According to r2SCAN, SnMn4Nb (space group F-43m, cubic) has a volume per atom of 14.6 A^3/atom.